Computed values

We ran r2SCAN meta-GGA on IrMo8Nb4Rh3 (Cm, #8) (ε_biax = -1.5% in the (001) plane) and found that its longest distance from Mo to its first shell of neighbours is 3.180 Å and its strain normal to the (001) plane is 1.018 %. We ran r2SCAN meta-GGA on GaMoPt (Cmmm, #65) (+2% strain applied along the [100] axis) and found that its longest distance from Mo to its first shell of neighbours is 2.922 Å and its mean transverse strain is -0.899 %. When MoO8Ta2 (Cmm2, #35) (under 5 GPa pressure) is calculated with r2SCAN meta-GGA, the longest distance from Mo to its first shell of neighbours is 1.894 Å and the change in volume is -2.275 %. We ran r2SCAN+D3(BJ) on Mo2Se6Sn (Cm, #8) (ε_biax = -0.8% in the (001) plane) and found that its longest distance from Mo to its first shell of neighbours is 2.588 Å and its strain normal to the (001) plane is 0.439 %.